Computed values

1. skutterudite Os4ThAs12, n-type conduction: HSE06 + spin-orbit coupling Seebeck coefficient at 600 K and a carrier concentration of 1e+18 cm⁻³ -614 μV/K, Seebeck coefficient at 600 K and a carrier concentration of 1e+19 cm⁻³ -524 μV/K, Seebeck coefficient at 600 K and a carrier concentration of 1e+20 cm⁻³ -328 μV/K, Seebeck coefficient at 600 K and a carrier concentration of 1e+21 cm⁻³ -144 μV/K
2. monoclinic AgInO5Se in C2/c, #15, p-type transport: HSE06 + spin-orbit coupling Seebeck coefficient at 600 K and a carrier concentration of 1e+18 cm⁻³ 741 μV/K, Seebeck coefficient at 600 K and a carrier concentration of 1e+19 cm⁻³ 543 μV/K, Seebeck coefficient at 600 K and a carrier concentration of 1e+20 cm⁻³ 346 μV/K, Seebeck coefficient at 600 K and a carrier concentration of 1e+21 cm⁻³ 160 μV/K
3. hexagonal AgBaP in P6_3/mmc, #194, n-type conduction: HSE06 + spin-orbit coupling Seebeck coefficient at 600 K and a carrier concentration of 1e+18 cm⁻³ -617 μV/K, Seebeck coefficient at 600 K and a carrier concentration of 1e+19 cm⁻³ -425 μV/K, Seebeck coefficient at 600 K and a carrier concentration of 1e+20 cm⁻³ -241 μV/K, Seebeck coefficient at 600 K and a carrier concentration of 1e+21 cm⁻³ -110 μV/K
4. hexagonal Hg3AsS4Cl in P6_3mc, #186, n-type conduction: r2SCAN + spin-orbit coupling Seebeck coefficient at 600 K and a carrier concentration of 1e+18 cm⁻³ -510 μV/K, Seebeck coefficient at 600 K and a carrier concentration of 1e+19 cm⁻³ -313 μV/K, Seebeck coefficient at 600 K and a carrier concentration of 1e+20 cm⁻³ -129 μV/K
5. orthorhombic SrTeO4 in Pbcn, #60, p-type transport: HSE06 + spin-orbit coupling Seebeck coefficient at 600 K and a carrier concentration of 1e+18 cm⁻³ 806 μV/K, Seebeck coefficient at 600 K and a carrier concentration of 1e+19 cm⁻³ 607 μV/K, Seebeck coefficient at 600 K and a carrier concentration of 1e+20 cm⁻³ 409 μV/K, Seebeck coefficient at 600 K and a carrier concentration of 1e+21 cm⁻³ 216 μV/K
6. tetragonal CsPb2Cl5 in I4/mcm, electrons: HSE06 + spin-orbit coupling Seebeck coefficient at 600 K and a carrier concentration of 1e+18 cm⁻³ -648 μV/K, Seebeck coefficient at 600 K and a carrier concentration of 1e+19 cm⁻³ -451 μV/K, Seebeck coefficient at 600 K and a carrier concentration of 1e+20 cm⁻³ -259 μV/K, Seebeck coefficient at 600 K and a carrier concentration of 1e+21 cm⁻³ -114 μV/K
7. triclinic V2CaK2O7 in P-1, #2, p-type transport: HSE06 + spin-orbit coupling (remark: The holes are so heavy that they may hop rather than move in bands, which the calculation assumes) Seebeck coefficient at 600 K and a carrier concentration of 1e+18 cm⁻³ 764 μV/K, Seebeck coefficient at 600 K and a carrier concentration of 1e+19 cm⁻³ 565 μV/K, Seebeck coefficient at 600 K and a carrier concentration of 1e+20 cm⁻³ 366 μV/K, Seebeck coefficient at 600 K and a carrier concentration of 1e+21 cm⁻³ 167 μV/K
8. monoclinic ZrCu2Se2S in C2/m, #12, n-type conduction: HSE06 + spin-orbit coupling Seebeck coefficient at 600 K and a carrier concentration of 1e+18 cm⁻³ -596 μV/K, Seebeck coefficient at 600 K and a carrier concentration of 1e+19 cm⁻³ -398 μV/K, Seebeck coefficient at 600 K and a carrier concentration of 1e+20 cm⁻³ -210 μV/K, Seebeck coefficient at 600 K and a carrier concentration of 1e+21 cm⁻³ -43 μV/K
9. Ca2ZrTiSi2O10 in P-1, electrons: r2SCAN + spin-orbit coupling (remark: The electrons are so heavy that they may hop rather than move in bands, which the calculation assumes) Seebeck coefficient at 600 K and a carrier concentration of 1e+18 cm⁻³ -778 μV/K, Seebeck coefficient at 600 K and a carrier concentration of 1e+19 cm⁻³ -579 μV/K, Seebeck coefficient at 600 K and a carrier concentration of 1e+20 cm⁻³ -380 μV/K, Seebeck coefficient at 600 K and a carrier concentration of 1e+21 cm⁻³ -174 μV/K
10. RbCu2TaTe4 in Ama2, electrons: r2SCAN + spin-orbit coupling (remark: The undoped crystal's own electrons and holes change the coefficient by 10 μV/K or more up to 10¹⁸ per cm³ at 900 K, and the second set's often at heavier doping and lower temperature too. Those values hang on the gap, and on giving electrons and holes the same relaxation time. r2SCAN usually makes a gap too narrow. HSE06 gives these bands a gap of 1.70 eV) Seebeck coefficient at 600 K and a carrier concentration of 1e+18 cm⁻³ -740 μV/K, Seebeck coefficient at 600 K and a carrier concentration of 1e+19 cm⁻³ -542 μV/K, Seebeck coefficient at 600 K and a carrier concentration of 1e+20 cm⁻³ -344 μV/K, Seebeck coefficient at 600 K and a carrier concentration of 1e+21 cm⁻³ -147 μV/K
11. Zr2N2S in P63/mmc, holes: HSE06 + spin-orbit coupling Seebeck coefficient at 600 K and a carrier concentration of 1e+18 cm⁻³ 483 μV/K, Seebeck coefficient at 600 K and a carrier concentration of 1e+19 cm⁻³ 288 μV/K, Seebeck coefficient at 600 K and a carrier concentration of 1e+20 cm⁻³ 114 μV/K
12. triclinic CuC3N3H4Br in P-1, #2, p-type transport: r2SCAN + spin-orbit coupling (remark: The holes are so heavy that they may hop rather than move in bands, which the calculation assumes) Seebeck coefficient at 600 K and a carrier concentration of 1e+18 cm⁻³ 821 μV/K, Seebeck coefficient at 600 K and a carrier concentration of 1e+19 cm⁻³ 622 μV/K, Seebeck coefficient at 600 K and a carrier concentration of 1e+20 cm⁻³ 424 μV/K, Seebeck coefficient at 600 K and a carrier concentration of 1e+21 cm⁻³ 226 μV/K
13. trigonal Cu2CaS2 in P-3m1, #164, n-type conduction: r2SCAN + spin-orbit coupling Seebeck coefficient at 600 K and a carrier concentration of 1e+18 cm⁻³ -398 μV/K, Seebeck coefficient at 600 K and a carrier concentration of 1e+19 cm⁻³ -210 μV/K, Seebeck coefficient at 600 K and a carrier concentration of 1e+20 cm⁻³ -90 μV/K
14. In3HfF7 in Cm, holes: r2SCAN + spin-orbit coupling Seebeck coefficient at 600 K and a carrier concentration of 1e+18 cm⁻³ 713 μV/K, Seebeck coefficient at 600 K and a carrier concentration of 1e+19 cm⁻³ 514 μV/K, Seebeck coefficient at 600 K and a carrier concentration of 1e+20 cm⁻³ 316 μV/K, Seebeck coefficient at 600 K and a carrier concentration of 1e+21 cm⁻³ 121 μV/K
15. rhombohedral Ga2CaAs2O7 in R32, #155, n-type conduction: HSE06 + spin-orbit coupling Seebeck coefficient at 600 K and a carrier concentration of 1e+18 cm⁻³ -712 μV/K, Seebeck coefficient at 600 K and a carrier concentration of 1e+19 cm⁻³ -514 μV/K, Seebeck coefficient at 600 K and a carrier concentration of 1e+20 cm⁻³ -316 μV/K, Seebeck coefficient at 600 K and a carrier concentration of 1e+21 cm⁻³ -119 μV/K
16. orthorhombic CoTaGe in Pnma, #62, n-type conduction: r2SCAN + spin-orbit coupling (remark: The undoped crystal's own electrons and holes change the coefficient by 10 μV/K or more up to 10²¹ per cm³ at 300 K, up to 10²¹ at 600 K and up to 10²¹ at 900 K, and the second set's often at heavier doping and lower temperature too. Those values, of which some even have their sign reversed, hang on the overlap, and on giving electrons and holes the same relaxation time. HSE06 gives these bands no gap) Seebeck coefficient at 600 K and a carrier concentration of 1e+18 cm⁻³ -9 μV/K, Seebeck coefficient at 600 K and a carrier concentration of 1e+19 cm⁻³ -9 μV/K, Seebeck coefficient at 600 K and a carrier concentration of 1e+20 cm⁻³ -12 μV/K, Seebeck coefficient at 600 K and a carrier concentration of 1e+21 cm⁻³ -37 μV/K